Simulation summary

Within RPBE, a single Ru adatom on the Co_0.75Mg_0.25 top layer of Co(0001) (remark: the same calculation in r2SCAN+rVV10 missed its lab check on metal adatoms; the added element's arrangement is assumed) is found to have a ΔE_ads from the free atom (negative = exothermic) of -4.791 eV.
Within transition-state theory on r2SCAN+rVV10, the reaction MoCl5 → MoCl5* (between the inhibitors) at a full inhibitor layer of methanethiol (bound by MeSH → CH3S* + ½ H2; 6.2 per nm²) on TiN (100), bare (1.78 nm² surface unit cell, gas-phase pressure of 10 Pa) (remark: not checked against measurements; from a constrained structure, not a true saddle; its electronic state is in doubt; the adsorbed precursor is ionized, so this holds only at about one per cell; the top may be a constrained point on the way into the layer; with estimated vibrations) is found to have a log10 of the frequency factor for reaction of the adsorbed molecule in s⁻¹ at 400 °C of 12.2 and a log10 of the first-order rate constant for reaction of the adsorbed species, in s⁻¹, at 400 °C of 9.5.
Within ωB97X-D3(BJ), gaseous Y(SiH3)Cl2 (name: dichloro(silyl)yttrium) is found to have a Hirshfeld charge on Y of 0.83 e, a Hirshfeld charge of the silyl group of -0.25 e and a Hirshfeld partial charge on each chlorine atom of -0.29 e.
self-trapped holes (a peroxide at charge +2) in amorphous Ga-Zn oxide (Ga:Zn = 1:1) (on atoms within a few Å of an O site at the top of the valence band, originally bonded to Zn at 1.86 Å, Ga at 1.97 Å, Zn at 2.01 Å, Zn at 2.01 Å, Fermi level at the conduction band minimum, against the perfect film) was studied in HSE06 (relaxed in HSE06) (remark: a learned potential made the glass; not checked against measurements, and a related check on crystals missed; one site in one model), where its formation energy in charge state +2 equals 3.60 eV and its formation energy in charge state +1 equals 2.02 eV.
Within r2SCAN, an In atom (neighbours O at 2.06, 2.16, 2.18, 2.19, 2.24 and 2.28 Å; nearest metal Zn at 3.01 Å; 4.04 Å from the defect) at an O vacancy (charge +1; the missing O was bonded to 1 Ga and 2 Zn; nearest metals Ga at 1.5 Å, Zn at 1.8 Å, Zn at 2.1 Å, Zn at 3.4 Å and Ga at 3.6 Å) in amorphous InGaZnO₄ with a low mass density of 5.24 g cm⁻³ (remark: not checked against measurements; a learned potential made the glass; this method's Ga and In couplings were 30 to 70% too small in two measured radicals; the isotropic part lacks core polarization; this form is never the stable one in HSE06) is found to have an isotropic hyperfine constant A_iso of ¹¹⁵In of 85.5 MHz, a smallest-magnitude principal value of the ¹¹⁵In hyperfine tensor of 81.8 MHz, a principal value of A(¹¹⁵In) with the second-largest magnitude of 82.4 MHz and a ¹¹⁵In A-tensor principal value (largest by absolute value) of 92.3 MHz.
An ordered monolayer of the phosphonic acid C12H27O3P (R-PO(OH)2 → RPO3H* + ½ H2, R = dodecyl) on clean iridium (111) surface was studied in rev-vdW-DF2 (remark: this kind of calculation missed its lab check), where its SAM packing density with the lowest energy per adsorbate (3.93 vs 4.49 vs 5.24) equals 3.93 molecules/nm².
Al(CH₃)₂Cl adsorbed on the CO-precovered (8.5 nm⁻²), Al/Ni-terminated NiAl(110) surface (in-plane cell area 0.94 nm²) was studied in rev-vdW-DF2, where its net charge of the adsorbed species by Bader analysis equals 0.07 e, its ΔWF on adsorption equals -0.20 eV and its top harmonic vibrational frequency of the adsorbed species equals 3021 1/cm.
a suspended 3-cation-layer-thick TiO₂ membrane cut parallel to the (101) plane of anatase (I41/amd) (bare surfaces) was studied in one-shot HSE06 on r2SCAN+rVV10 orbitals and geometries (remark: this method missed its lab check; the k-mesh can miss a band edge), where its E_vac − E_VBM(bulk) averaged over both surfaces equals 8.45 eV.
Within transition-state theory on PBE0-D3(BJ), the gas-phase reaction Cu(dmap) + H2O → Cu(OH) + Hdmap (dmap: 1-dimethylamino-2-propoxo) (remark: not checked against measurements; the saddle lies below the separated products; the reactants first form a complex; the barrier from the reactants' complex may be much higher) is found to have a log10 of the rate per molecule in s⁻¹ at a co-reactant partial pressure of 100 Pa and 200 °C of 3.2, a log10 of the rate per molecule in s⁻¹ at a co-reactant partial pressure of 100 Pa and 300 °C of 4.0 and a log10 of the rate per molecule in s⁻¹ at a co-reactant partial pressure of 100 Pa and 400 °C of 4.5.
orthorhombic NaBa₂O (#67) (crystal structure from r2SCAN, cell edges a, c, b in order of increasing length) was studied in r2SCAN + spin-orbit coupling (remark: without dispersion, so weakly bound layers or chains may lie too far apart), where its ⟨vF⟩ equals 4.62 ×10⁵ m/s.
the gas-phase dissociation SiF2(NHMe)⁻ → SiF2⁻ + NHMe was studied in ωB97M-V//ωB97X-D3(BJ) (remark: not checked against measurements), where its dissociation energy D_0 equals 3.72 eV.
Within PBE0-D3(BJ), the gas-phase reaction SbCl2(OiPr) → SbCl2 + OiPr is found to have a r(Sb-O), leaving ligand, reactant geometry of 1.919 Å, a total Wiberg-Mayer bond index to the leaving ligand of 0.83, a relaxed force constant (1/compliance constant) of the scissile bond of 356 N/m, a net charge on the dissociating ligand in the undissociated reactant from Bader analysis of -0.59 e and an electronic dissociation energy to unrelaxed fragments of 317 kJ/mol.
HNMe2 adsorbed on Ru(0001), with a full layer of H in fcc hollows (adsorbed as the whole molecule, 0.99 per square nanometre) was studied in r2SCAN+rVV10, where its energy cost of deforming the surface to its adsorbed geometry equals 0.15 eV, its ΔE_def of the adsorbate equals 0.02 eV, its ΔE_int of the deformed adsorbate and slab equals -0.84 eV and its Ec^nl contribution to E_ads equals -0.36 eV.
Within ωB97M-V//ωB97X-D3(BJ), the gas-phase dissociation GaMe(SMe) → Ga(SMe) + CH3 (remark: not checked against measurements) is found to have a bond dissociation energy at 0 K of 1.15 eV.
Siᵢ in α-quartz SiO₂ (net magnetization 0 μB (q = +4), 1 μB (q = +3), metastable geometry for q = +4) was studied in r2SCAN (remark: one charge is never the lowest (negative U); an unsure charge correction; this method missed its lab check), where its (4+/3+) defect level above the top of the valence band equals 0.47 eV and its (4+/3+) defect level below the bottom of the conduction band equals 6.14 eV.
Within r2SCAN with half a core hole, an O atom (neighbours Ga at 1.78 Å (which has 4 O), Ga at 1.80 Å (4 O), Zn at 2.16 Å (5 O)) in amorphous indium gallium zinc oxide with an atomic ratio of In:Ga:Zn = 1:3:6 (pristine, quenched model 2, 1 eV broadening, energies calibrated against the measured ZnO peak) (remark: such values missed their lab check; a learned potential made the glass) is found to have an oxygen K-edge photoabsorption onset (defined by σ reaching 0.25 Mb) of 532.60 eV, a normalized first moment of the O K-edge XAS spectrum over 528–548 eV of 539.56 eV, an E_peak (O K-edge XAS, peak 1 of 5) of 534.4 eV, an energy of the 2nd of 5 peaks in the O K-edge XANES of 537.0 eV, an O K-edge XANES peak position (peak 3 of 5) of 540.0 eV and a 4th peak energy in O K-XANES (of 5 peaks) of 543.4 eV.